First-principles data

Q: What does r2SCAN give for Tl6OsF12 (P-1, No. 2)?
A: The volume per atom is 19.6 Å3/atom.

Q: What does r2SCAN give for Mg2Pd2Ga3 (C2/m, No. 12)?
A: The volume per atom is 17.0 Å3/atom.

Q: What does r2SCAN give for Sr2Co3RuGe4 (P-4m2, No. 115)?
A: The volume per atom is 18.2 Å3/atom.

Task: estimate the r2SCAN result for La2PtAl (Amm2).
Answer: volume per atom 27.2 Å3/atom

Q: What does r2SCAN give for PaON (Pnma, No. 62)?
A: The volume per atom is 13.2 Å3/atom.

Q: What does r2SCAN give for HfZrMoAu (P4mm, No. 99)?
A: The volume per atom is 19.0 Å3/atom.

Task: estimate the r2SCAN result for MgTeO4 (Cmmm, No. 65).
Answer: volume per atom 11.1 Å3/atom

Task: estimate the r2SCAN result for Nb2Co3Ir3 (Amm2, No. 38).
Answer: volume per atom 13.8 Å3/atom

Q: What does r2SCAN give for LaMg2Co9 (R-3m, No. 166)?
A: The volume per atom is 13.9 Å3/atom.

Q: What does r2SCAN give for La2PtSi2 (C2/m, No. 12)?
A: The volume per atom is 23.3 Å3/atom.

Q: What does r2SCAN give for Ba7Rh3 (P6_3mc, No. 186)?
A: The volume per atom is 37.9 Å3/atom.

Q: What does r2SCAN give for CoIr8 (I4/mmm, No. 139)?
A: The volume per atom is 13.9 Å3/atom.

Q: What does r2SCAN give for Sc2Fe5SiB2 (Pbam, No. 55)?
A: The volume per atom is 11.4 Å3/atom.

Task: estimate the r2SCAN result for Zr4C2SbTe (P-6m2, No. 187).
Answer: volume per atom 18.1 Å3/atom

Task: estimate the r2SCAN+rVV10 result for KTlPaI6 (P-31c, No. 163).
Answer: volume per atom 47.3 Å3/atom

Q: What does r2SCAN give for Pd6SnBi (P4/mmm, No. 123)?
A: The volume per atom is 16.6 Å3/atom.